First-principles data

When an O atom (in C5MoO5; bonded to C, and to Hf of the surface; one of 2 alike) of the adsorbed product of the step Mo(CO)6 → Mo(CO)5* + CO on hydroxylated monoclinic HfO2(-111), with 2.3 terminal OH and 2.3 bridging OH per nm² (coverage 0.76 per nm²) is calculated with PBEsol ΔSCF on r2SCAN+rVV10 geometries (remark: not checked against measurements; the product may have lower forms), the core-level O 1s binding-energy shift (relative to O bonded to C in gaseous hexacarbonylmolybdenum) is -1.40 eV. We ran PBEsol ΔSCF on HSE06 geometries on an O atom (bonded to 1 Zn at 1.92 Å and 2 In at 2.06 to 2.10 Å; 3.2 Å from the defect's centre; 4.6 Å into the amorphous InGaZnO4 from the interface) at an O vacancy (charge 0; 5.2 Å into the amorphous InGaZnO4 from the interface) in a stack of HfO2 on InGaZnO4 (both amorphous) (remark: atoms' shifts narrowly missed their lab check; one small model of the interface) and found that its O 1s CLS vs. mean BE inside defect-free a-InGaZnO4 is -0.97 eV, its initial-state O 1s CLS vs. the mean line of the defect-free a-InGaZnO4 interior is -0.76 eV and its final-state shift ΔEFS(O 1s) vs. the mean line inside a-InGaZnO4 without the defect is -0.21 eV. We ran r2SCAN ΔSCF on HSE06 geometries on an O atom (bonded to 2 Si at 1.65 to 1.66 Å with an angle of 141°; 2.1 Å from the defect's centre; 0.1 Å into the Si from the Si/SiO2 interface at the channel's upper face) at a Si dangling bond (backed by two Si and one O) with added F (charge 0; 0.2 Å into the Si from the Si/SiO2 interface at the channel's upper face) in a stack of HfO2/SiO2 (IL)/Si(001) (remark: atoms' shifts narrowly missed their lab check; one small model of the interface; includes this model's interface dipole) and found that its O 1s binding energy shift with respect to the average peak position within the amorphous SiO2 on top of the channel without the defect is -0.82 eV. We ran HSE06 ΔSCF on r2SCAN+rVV10 geometries on a surface O atom (bonded to H and 2 La, and to Hf of the adsorbate; level with the adsorbate-free surface's top heavy atom) beside the adsorbed product of the step O-H* + O-Hf(NMe2)3* → (O)2Hf(NMe2)2* + HNMe2 (earlier: Hf(NMe2)4 binds at O-H and loses NMe2 as HNMe2) on hydroxylated (0001) surface of hexagonal La2O3 with 10.0 OH groups per nm² (θ = 0.83 nm⁻²) (remark: its lab check passed, but had no case like this; one of several forms of this termination; the surface is metastable, as it has a lower form; the substrate's O line converged slowly; the product may have lower forms; a little less sure, as it converged slowly) and found that its O 1s core-level shift with respect to the substrate line is 2.85 eV. We ran HSE06 ΔSCF on r2SCAN geometries on an O atom (neighbours Zn at 1.90 Å (which has 3 O), Ga at 1.96 Å (5 O), In at 2.23 Å (5 O), In at 2.49 Å (5 O); 3.26 Å from the defect) at an O vacancy (charge +2; the missing O was bonded to 1 Ga and 2 Zn; nearest metals Zn at 2.1 Å, Zn at 3.1 Å, Zn at 3.3 Å, Zn at 3.4 Å and In at 3.4 Å) in InGaZnO4 (amorphous, low density, 5.24 g/cm³) (remark: not checked against measurements; a learned potential made the glass; includes a lasting rearrangement of the glass; without the cell's charged background, about 0.2 eV higher per unit of positive charge) and found that its O 1s chemical shift in binding energy, referenced to the average of all O sites in the defect-free film is 0.41 eV. When an O atom (bonded to 1 O at 1.46 Å and 3 Hf at 2.21 to 2.38 Å; 1.5 Å from the defect's centre; 2.7 Å into the amorphous HfO2 from the interface) at an O dangling bond (backed by two Hf) (charge +1; 1.8 Å into the amorphous HfO2 from the interface) in a stack of a-HfO2 on monolayer MoS2 is calculated with PBEsol ΔSCF on HSE06+D3(BJ) geometries (remark: atoms' shifts narrowly missed their lab check; one small model of the interface), the O 1s core-level shift relative to the same atom in the defect-free structure is 2.37 eV, the initial-state term of ΔEB(O 1s) relative to the same atom in the defect-free model is 2.52 eV and the contribution of final-state screening to the oxygen 1s XPS shift compared with the same atom without the defect is -0.15 eV. When an O atom (bonded to 4 Hf at 2.13 to 2.31 Å; 4.2 Å into the monoclinic HfO2(010) from the electrode's outer plane) in a stack of monoclinic HfO2(010) between Pt(111) electrodes is calculated with LAK ΔSCF on r2SCAN geometries (remark: atoms' shifts narrowly missed their lab check; one small model of the interface; the shift's zero is unsure by a few tenths of an eV), the O 1s binding energy shift relative to the average in monoclinic HfO2(010) at 3 to 5.5 Å from the metal is -0.05 eV. When an O atom (neighbours Ga at 1.85 Å (which has 4 O), Zn at 2.01 Å (4 O), Zn at 2.01 Å (5 O), Zn at 2.03 Å (4 O)) in amorphous phase of In-Ga-Zn-O with 1:1:4 cation stoichiometry (non-defective cell, melt-quench realization 4) is calculated with LAK ΔSCF on r2SCAN geometries (remark: not checked against measurements; a learned potential made the glass), the O 1s chemical shift in binding energy, referenced to the average of all O sites in the defect-free film is 0.58 eV. We ran r2SCAN ΔSCF on the vacancy–vacancy complex (VTi–VO) in rutile TiO2 (charge -2, atom: O with 3 Ti at 1.77 to 2.05 Å, 4.0 Å from the defect) (remark: such values missed their lab check) and found that its ΔEB(O 1s) relative to the perfect crystal is 0.58 eV, its O 1s BE shift due to initial-state effects, relative to the perfect lattice is 0.40 eV and its core-hole screening component of the oxygen 1s XPS chemical shift vs. the defect-free crystal is 0.18 eV. We ran HSE06 ΔSCF on r2SCAN geometries on Ta on Sn's site next to Zn on Sn's site in rutile SnO2 in P42/mnm (charge -1, atom: O with 1 Ta at 1.88 Å, 1 Sn at 2.04 Å and 1 Zn at 2.30 Å, 1.9 Å from the defect) (remark: such values missed their lab check) and found that its ΔEB(O 1s) relative to the perfect crystal is -0.54 eV. We ran LAK ΔSCF on r2SCAN geometries on an O atom (neighbours Ga at 1.88 Å (which has 4 O), Zn at 1.98 Å (4 O), Zn at 2.12 Å (3 O), In at 2.29 Å (6 O); 2.55 Å from the defect) at an O vacancy holding two H (charge 0; as two H on metals; the missing O was bonded to 1 In, 1 Ga and 2 Zn; nearest metals Ga at 1.9 Å, Zn at 2.1 Å, Zn at 2.1 Å, In at 2.4 Å and Zn at 3.3 Å) in amorphous phase of In-Ga-Zn-O with 2:1:3 cation stoichiometry (remark: not checked against measurements; a learned potential made the glass) and found that its O 1s chemical shift in binding energy, referenced to the average of all O sites in the defect-free film is 0.40 eV. When an O atom (neighbours Ga at 1.89 Å (which has 4 O), Ga at 1.98 Å (4 O), Ga at 1.98 Å (4 O), In at 2.57 Å (5 O); 2.51 Å from the defect) at an O vacancy (charge +2; the missing O was bonded to 2 In and 1 Ga; nearest metals Ga at 2.2 Å, In at 2.5 Å, In at 2.6 Å, Ga at 3.1 Å and In at 3.4 Å) in amorphous phase of In-Ga-Zn-O with 1:4:1 cation stoichiometry is calculated with r2SCAN ΔSCF (remark: not checked against measurements; a learned potential made the glass; without the cell's charged background, about 0.2 eV higher per unit of positive charge), the O 1s chemical shift in binding energy, referenced to the average of all O sites in the defect-free film is 1.24 eV.